With r2SCAN+rVV10, we obtain for P63/mcm Y5Ge3(0001) on R-3 MgTiO3(0001) (remark: this method failed a lab check: work of separation) a work of separation of 2.17 J/m².
Calculations on a hexagonal Ta4AlC3(0001)/trigonal ZrTe2(0001) junction with r2SCAN+rVV10 yield a work of separation of 1.56 J/m², a shortest distance across of 2.77 Å and a contact potential of -0.0595 eV.
Calculations on Fm-3m HfC(100) on Pnnm CuSe2(010) with r2SCAN+rVV10 yield a work of separation of 1.06 J/m², a shortest distance across of 1.94 Å and a contact potential of -1.02 eV.
Calculations on an α-Al(100)/orthorhombic AuSn4(010) junction with r2SCAN+rVV10 yield a work of separation of 1.26 J/m², a shortest distance across of 2.63 Å and a contact potential of 0.168 eV.
With r2SCAN+rVV10, we obtain for Fm-3m Al(111) on P-3m1 SrMg2As2(0001), fit 2 (remark: this method failed a lab check: work of separation) a work of separation of 0.831 J/m².
With r2SCAN+rVV10, we obtain for an orthorhombic YSi(010)/tetragonal Ag4SiO4(101) junction (remark: this method failed a lab check: work of separation) a work of separation of 3.28 J/m².
With r2SCAN+rVV10, we obtain for F-43m ZnTe(111)A on R-3m Sb2Te3(0001), fit 2 a work of separation of 0.368 J/m², a shortest distance across of 2.95 Å and an interface dipole of 0.343 eV.
With r2SCAN+rVV10, we obtain for an orthorhombic KAs(010)/zircon-type HfSiO4(100) junction a work of separation of 0.400 J/m², a shortest distance across of 2.56 Å and an interface dipole of -1.67 eV.
Calculations on a hexagonal Co(0001)/hexagonal WC(11-20) junction with r2SCAN+rVV10 yield a work of separation of 4.51 J/m², a shortest distance across of 1.90 Å and a contact potential of 0.242 eV.
With r2SCAN+rVV10, we obtain for a cubic Bi4Si3O12(100)/hexagonal BeO(11-20) junction a work of separation of 0.824 J/m², a shortest distance across of 1.58 Å and an interface dipole of -0.643 eV.
With r2SCAN+rVV10, we obtain for Cmcm ScSi(010) on Fm-3m TiN(100), fit 2 a work of separation of 1.45 J/m², a shortest distance across of 2.18 Å and a contact potential of -0.103 eV.
Calculations on a tetragonal Sn(101)/MAX-phase V2GaC(10-10) junction, coincidence cell 3 with r2SCAN+rVV10 yield a work of separation of 1.61 J/m², a shortest distance across of 2.38 Å and a contact potential of 0.0514 eV.
With r2SCAN+rVV10, we obtain for Ama2 Sr2GeSe4(010) on F-43m LiAlGe(110) a work of separation of 0.721 J/m², a shortest distance across of 2.58 Å and an interface dipole of -1.63 eV.
With r2SCAN+rVV10, we obtain for bilayer In2Te5 (remark: this method failed a lab check: work of separation) a work of separation of 0.286 J/m².
Calculations on an ilmenite-type CaSnO3(10-14)/tetragonal CuInS2(110) junction, coincidence cell 2 with r2SCAN+rVV10 yield a work of separation of 1.06 J/m², a shortest distance across of 2.08 Å and an interface dipole of -0.340 eV.
Calculations on a cubic BaS(100)/monoclinic TaON(11-1) junction with r2SCAN+rVV10 yield a work of separation of 0.676 J/m², a shortest distance across of 2.60 Å and an interface dipole of -1.64 eV.
With r2SCAN+rVV10, we obtain for a SiO2(001) [I-42d]/rhombohedral CdCN2(01-12) junction a work of separation of 1.69 J/m², a shortest distance across of 1.74 Å and an interface dipole of 3.12 eV.
With r2SCAN+rVV10, we obtain for a hexagonal Hf(0001)/fcc Cu(110) junction, coincidence cell 4 a work of separation of 3.70 J/m², a shortest distance across of 2.47 Å and a contact potential of 0.0169 eV.
With r2SCAN+rVV10, we obtain for I4/mmm NbPd3(112) on P-62m Pd2Ge(11-21) a work of separation of 3.39 J/m², a shortest distance across of 2.43 Å and a contact potential of -0.0534 eV.
Calculations on P-3m1 Mg3Sb2(0001) on R-3c Al2O3(0001), fit 2 with r2SCAN+rVV10 yield a work of separation of 2.22 J/m², a shortest distance across of 2.21 Å and an interface dipole of 1.31 eV.
With r2SCAN+rVV10, we obtain for a B2 NdZn(100)/monoclinic Sb2AsS2(20-1) junction (remark: this method failed a lab check: work of separation) a work of separation of 2.68 J/m².
With r2SCAN+rVV10, we obtain for a cubic ScPd3(111)/cubic HfO2(111) junction (remark: this method failed a lab check: work of separation) a work of separation of 1.41 J/m².
With r2SCAN+rVV10, we obtain for an orthorhombic Cu3Sn(001)/hexagonal Mg(0001) junction, coincidence cell 2 a work of separation of 1.59 J/m², a shortest distance across of 2.68 Å and a contact potential of 0.781 eV.
Calculations on a tetragonal AlInP2(100) [zincblende (110)]/rhombohedral Al2O3(0001) junction with r2SCAN+rVV10 yield a work of separation of 1.05 J/m², a shortest distance across of 1.84 Å and an interface dipole of 1.60 eV.
With r2SCAN+rVV10, we obtain for an orthorhombic MoO3(100)/tetragonal AlGaAs2(100) [zincblende (110)] junction a work of separation of 0.818 J/m², a shortest distance across of 1.79 Å and an interface dipole of 1.17 eV.
Calculations on a rhombohedral RbLuSe2(0001)/hexagonal MoTe2(0001) junction with r2SCAN+rVV10 yield a work of separation of 0.268 J/m², a shortest distance across of 3.62 Å and an interface dipole of -2.64 eV.
Calculations on a hexagonal C(0001)/orthorhombic ZnSiN2(100) junction with r2SCAN+rVV10 (remark: this method failed a lab check: work of separation) yield a work of separation of 0.414 J/m².
Calculations on a tetragonal NbAs(103)/orthorhombic LiC(101) junction with r2SCAN+rVV10 (remark: this method failed a lab check: work of separation) yield a work of separation of 0.607 J/m².
With r2SCAN+rVV10, we obtain for an orthorhombic Ni3B(011)/monoclinic AlNbO4(110) junction (remark: this method failed a lab check: work of separation) a work of separation of 1.53 J/m².
With r2SCAN+rVV10, we obtain for a rhombohedral MgPSe3(0001)/hexagonal InGaO3(0001) junction a work of separation of 0.253 J/m², a shortest distance across of 3.04 Å and an interface dipole of -0.203 eV.
With r2SCAN+rVV10, we obtain for a L12 ThRh3(100)/NaCl-type ThP(100) junction a work of separation of 4.31 J/m², a shortest distance across of 2.52 Å and a contact potential of 1.87 eV.
With r2SCAN+rVV10, we obtain for a tetragonal LaOBr(001)/body-centered cubic Ag3PO4(100) junction a work of separation of 0.714 J/m², a shortest distance across of 2.62 Å and an interface dipole of -0.0509 eV.